Simulation summary

* Ge₅Si₅Sn₂ (space group #6), Sb replacing Si (Sb_{Si}) (site 3 of 5), 1 in 10: PBEsol cell parameter a 7.091 Å, unit cell dimension b 4.081 Å, lattice parameter c 10.00 Å, doped-site bond distance d_avg, averaged over the 4 nearest neighbours 2.720 Å, per-atom volume change ΔV/V0 2.724 %
* N₂TiW (space group #8): PBE cell parameter a 7.489 Å, unit cell dimension b 2.878 Å, lattice parameter c 7.482 Å
* Al₄AsSb₃ (space group #8): PBEsol cell parameter a 14.17 Å, unit cell dimension b 4.280 Å, lattice parameter c 7.402 Å, crystal density 4.119 g/cm^3, average nearest-neighbor distance 2.569 Å, angle between the a and c axes of the conventional cell 100.1 °
* AgAl, thin (112̄0)-oriented layer, about 9 Å thick: PBE cell parameter a 4.404 Å, unit cell dimension b 5.161 Å, average nearest-neighbor distance 2.710 Å, thickness between the outermost atoms 7.176 Å